First-principles data

Sr2Fe2O5 in Ima2 by r2SCAN+U => average Bader volume of Sr 16.1 Å^3, average Bader volume of Fe 9.1 Å^3, average Bader volume of O 14.4 Å^3
P3 Pt4 Sr2 in I-4m2 by DFT-r2SCAN => average Bader volume of Sr 16.4 Å^3, average Bader volume of Pt 22.2 Å^3, average Bader volume of P 16.0 Å^3
Ag1 F4 Pd1 in P21/c by DFT-r2SCAN => average Bader volume of Ag 18.0 Å^3, average Bader volume of Pd 12.6 Å^3, average Bader volume of F 12.6 Å^3
BaAc2NpN5 in Immm by DFT-r2SCAN => average Bader volume of Ba 26.5 Å^3, average Bader volume of Ac 23.4 Å^3, average Bader volume of Np 13.8 Å^3, average Bader volume of N 16.0 Å^3
Fe2 Hf3 Ir1 in P4/mmm by DFT-r2SCAN => average Bader volume of Hf 13.5 Å^3, average Bader volume of Fe 17.1 Å^3, average Bader volume of Ir 22.4 Å^3
Ba3CeFe2O8 in P-3m1 by r2SCAN+U => average Bader volume of Ba 24.8 Å^3, average Bader volume of Ce 14.9 Å^3, average Bader volume of Fe 9.7 Å^3, average Bader volume of O 16.1 Å^3
AgAsS2 in C2/c by DFT-r2SCAN => average Bader volume of Ag 21.7 Å^3, average Bader volume of As 20.5 Å^3, average Bader volume of S 24.5 Å^3
Bi1 Mg8 Sn4 in Pm-3m by DFT-r2SCAN => average Bader volume of Mg 8.8 Å^3, average Bader volume of Sn 57.6 Å^3, average Bader volume of Bi 37.4 Å^3
Ba1 F2 in P63/mmc by DFT-r2SCAN => average Bader volume of Ba 22.6 Å^3, average Bader volume of F 13.9 Å^3
Ag1 C1 La3 in C2/m by DFT-r2SCAN => average Bader volume of La 29.0 Å^3, average Bader volume of Ag 32.8 Å^3, average Bader volume of C 18.4 Å^3
Al1 B4 Mo1 in Immm by DFT-r2SCAN => average Bader volume of Mo 12.4 Å^3, average Bader volume of Al 4.0 Å^3, average Bader volume of B 8.7 Å^3
Ba1 Bi1 Sb1 in P21/m by r2SCAN+rVV10 => average Bader volume of Ba 28.7 Å^3, average Bader volume of Bi 40.8 Å^3, average Bader volume of Sb 39.4 Å^3
C6H14Cl4N4 in Pnnm by r2SCAN+rVV10 => average Bader volume of C 9.3 Å^3, average Bader volume of H 3.0 Å^3, average Bader volume of N 12.9 Å^3, average Bader volume of Cl 32.6 Å^3
Hf2CoIr in Fm-3m by DFT-r2SCAN => average Bader volume of Hf 13.1 Å^3, average Bader volume of Co 15.7 Å^3, average Bader volume of Ir 25.4 Å^3
Cs2LiCr(CN)6 in P21/c by DFT-r2SCAN => average Bader volume of Cs 40.9 Å^3, average Bader volume of Li 3.3 Å^3, average Bader volume of Cr 8.2 Å^3, average Bader volume of C 12.6 Å^3, average Bader volume of N 22.3 Å^3
Fe1 Ni1 Sb2 Zr2 in I-42d by DFT-r2SCAN => average Bader volume of Zr 14.8 Å^3, average Bader volume of Fe 15.6 Å^3, average Bader volume of Ni 15.9 Å^3, average Bader volume of Sb 25.9 Å^3
K2 O4 Pu1 Sr1 in P2/m by r2SCAN+U => average Bader volume of K 19.6 Å^3, average Bader volume of Sr 16.9 Å^3, average Bader volume of Pu 17.0 Å^3, average Bader volume of O 16.6 Å^3
Cs4 O6 Y2 in C2/m by DFT-r2SCAN => average Bader volume of Cs 32.7 Å^3, average Bader volume of Y 13.7 Å^3, average Bader volume of O 16.6 Å^3
In2 Pt1 Y1 in Cmcm by DFT-r2SCAN => average Bader volume of Y 16.6 Å^3, average Bader volume of Pt 26.8 Å^3, average Bader volume of In 22.3 Å^3
Ca1 N6 Pa2 Sr3 in C2/m by DFT-r2SCAN => average Bader volume of Sr 17.5 Å^3, average Bader volume of Ca 12.5 Å^3, average Bader volume of Pa 17.2 Å^3, average Bader volume of N 17.0 Å^3
Ba2 Cu1 Mg1 Zn2 in Ibam by DFT-r2SCAN => average Bader volume of Ba 34.8 Å^3, average Bader volume of Mg 12.0 Å^3, average Bader volume of Cu 19.5 Å^3, average Bader volume of Zn 35.9 Å^3
AgScSeS in Cm by DFT-r2SCAN => average Bader volume of Ag 19.5 Å^3, average Bader volume of Sc 10.4 Å^3, average Bader volume of Se 27.7 Å^3, average Bader volume of S 25.6 Å^3
BaAuBi in I41md by r2SCAN+rVV10 => average Bader volume of Ba 29.0 Å^3, average Bader volume of Au 32.5 Å^3, average Bader volume of Bi 36.7 Å^3
Na5AuO2Se in P4/mmm by DFT-r2SCAN => average Bader volume of Na 9.8 Å^3, average Bader volume of Au 42.2 Å^3, average Bader volume of O 17.4 Å^3, average Bader volume of Se 48.4 Å^3
Li2 Np1 Sc1 Se4 in P2/m by DFT-r2SCAN => average Bader volume of Li 4.1 Å^3, average Bader volume of Sc 11.1 Å^3, average Bader volume of Np 21.2 Å^3, average Bader volume of Se 35.2 Å^3
As3 Ni1 Pd4 Sr2 in P-4m2 by DFT-r2SCAN => average Bader volume of Sr 17.9 Å^3, average Bader volume of Ni 14.9 Å^3, average Bader volume of Pd 20.0 Å^3, average Bader volume of As 20.8 Å^3
In1 O10 U3 in P-1 by r2SCAN+U => average Bader volume of In 11.9 Å^3, average Bader volume of U 15.0 Å^3, average Bader volume of O 15.7 Å^3
In3 La2 Zn1 in Pmm2 by DFT-r2SCAN => average Bader volume of La 25.3 Å^3, average Bader volume of Zn 23.2 Å^3, average Bader volume of In 29.8 Å^3
Li3 Np1 S6 Sn2 in C2/m by DFT-r2SCAN => average Bader volume of Li 4.0 Å^3, average Bader volume of Np 18.9 Å^3, average Bader volume of Sn 19.6 Å^3, average Bader volume of S 29.9 Å^3
Ag1 Ca1 Cl6 Cu2 in P-1 by r2SCAN+U => average Bader volume of Ag 19.6 Å^3, average Bader volume of Ca 13.2 Å^3, average Bader volume of Cu 14.4 Å^3, average Bader volume of Cl 29.5 Å^3
LaMgPt2Ga in I-4m2 by DFT-r2SCAN => average Bader volume of La 21.4 Å^3, average Bader volume of Mg 5.8 Å^3, average Bader volume of Pt 28.6 Å^3, average Bader volume of Ga 17.1 Å^3
Ga1 Ir1 V1 in P-62m by DFT-r2SCAN => average Bader volume of V 10.0 Å^3, average Bader volume of Ir 19.8 Å^3, average Bader volume of Ga 12.5 Å^3